Crystal, Symmetry, System, observed, Theory, Remark, Result
rhombohedral LaCuO3, -, "tantalum replacing copper (Ta_Cu), sublattice concentration 1/8", -, HSE06, "doubtful: the cells may differ in a second way, such as a distortion that only some of them made, so their differences needn't come from the stated change", DOS within ~0.4 eV of E_F 0.067 states/eV per atom
orthorhombic Sr3 Zn11, Immm, "tantalum replacing strontium (Ta_Sr) (17-fold site), 16.7% Ta substitution", -, HSE06, -, DOS within ~0.4 eV of E_F 0.327 states/eV per atom
tetragonal Ag2 Be1 Sn1 Te4, I-4, -, -, PET-OMat-S (machine-learned potential), -, atomic volume 31.0 Å3/atom
triclinic Hg7 Se2 Te5, P1, "antimony replacing tellurium (Sb_Te) (site 2 of 5), sublattice concentration 1/10", -, PBEsol, -, calculated energy gap between occupied and unoccupied states 0.000 eV
UOF4, R3m, "neutral O vacancy, 36-atom cell", -, HSE06, -, calculated energy gap between occupied and unoccupied states 0.080 eV; net spin magnetization integrated over the cell 2 Bohr magnetons; maximum site-projected spin moment 0.841 Bohr magnetons
Sr6SeTe5, C2/m, "Bi substituting for Te (site 1 of 3), 1 in 15", -, AM05, -, net spin magnetization integrated over the cell 1.001 Bohr magnetons; maximum site-projected spin moment 0.304 Bohr magnetons
hexagonal Al1 B1 Ba1 F2 O3, P63/m, "neutral fluorine vacancy (V_F), 48-atom cell, chemical potentials of the pure elements", -, r²SCAN, -, formation energy E_f 6.84 eV
rhombohedral Ir1 La1 Ni2, R3m, "iron replacing iridium (Fe_Ir), sublattice concentration 1/8", -, r²SCAN, -, substitution energy E_sub 1.12 eV
scandium bromide, -, 2D sheet, -, r²SCAN, -, electron affinity χ 4.12 eV
tetragonal zinc silicate, I-42d, -, "Zn2SiO4 (willemite, R-3): band gap = 5.4 eV", PBEsol, -, calculated widest DOS gap near the Fermi level E_F 2.746 eV; calculated energy gap between occupied and unoccupied states 2.746 eV
orthorhombic Pb4 Se5 Sn1(100) slab, Immm, film 8.6 angstroms in thickness, -, PBEsol, -, surface energy 0.34 J/m2
cubic H6 K2 Mn1, Fm-3m, -, -, PBEsol, -, electron band mass 2.73 m₀
rhombohedral copper disulfide(10-10) slab, R-3m, film 8.4 angstroms in thickness, -, PBEsol, "doubtful: the cells may differ in a second way, such as a distortion that only some of them made, so their differences needn't come from the stated change", E_vac − E_F 5.34 eV
orthorhombic As1 Cu2 K4 Sb1, Amm2, "neutral potassium interstitial (K_i), 32-atom cell, chemical potentials of the pure elements", -, PBEsol, -, formation energy E_f 1.75 eV
hexagonal lanthanum indate, P63/mmc, -, -, HSE06, -, cell length a 3.825 Å; unit-cell parameter c 12.32 Å; density 6.421 g/cm^3; mean nearest-neighbour distance 2.169 Å; minimum distance between any two atoms 2.069 Å
monoclinic As3 Ga1 In6 P4, Cm, "neutral hydrogen interstitial defect (H_i), 28-atom cell, chemical potentials of the pure elements", -, r²SCAN, -, formation energy E_f 1.45 eV
tetragonal C5 Hf4 Nb1, I4/m, -, -, r²SCAN, -, DOS within ~0.4 eV of E_F 0.194 states/eV per atom
orthorhombic B4 Co2 Ta1(100) slab, Immm, film 7.6 angstroms in thickness, -, BEEF-vdW, -, calculated band gap 0.00 eV
AgInTe2, I-42d, "Cd substituting for Ag, 1 in 8", -, SOGGA, -, calculated energy gap between occupied and unoccupied states 0.000 eV
trigonal K1 Rh1 Se2(10-10) slab, P-3m1, film 9.9 angstroms in thickness, -, GW (G₀W₀@PBEsol), -, calculated minimum direct band gap 1.085 eV
Ir8Te5S7, P1, -, -, PET-OMAD-S+D3(BJ) (machine-learned potential), -, "shear modulus (VRH average) 61.84 GPa; modulus of elasticity (Hill average) 165.1 GPa; highest Γ-point phonon frequency of the simulation cell 387.6 cm^-1; Ir2S3–Ir2Te3 mixing energy (Pbcn endmembers as reference) 211.9 meV/atom; ν_H 0.335; speed of sound (longitudinal, polycrystalline) 4.751 km/s"
TiAg4, I4/m, "(100) surface, 9.6 Å film", -, r²SCAN, -, surface energy 1.63 J/m2
trigonal Al2 Ga1 N6 Sc3, P-3m1, "neutral antisite gallium on the scandium sublattice (Ga_Sc) (site 2 of 2), 48-atom host supercell", -, r²SCAN, -, "avg. 1NN radial relaxation around the defect (+ outward, − inward) -0.038 Å; displacement d_max of the most displaced host atom 0.042 Å"
tetragonal ordered InP0.375Sb0.625, P4mm, -, -, HSE06, -, DOS within ~0.4 eV of E_F 0.332 states/eV per atom